formula, system, method, remark, enthalpy of reaction at 298 K [kJ mol⁻¹]
gas-phase reaction In(iPr-amd)3 + H2O → In(OH)(iPr-amd)2 + HiPr-amd, "iPr-amd: N,N'-diisopropylacetamidinato", r2SCAN-D4//PBE0-D3(BJ), not checked against measurements, 41.8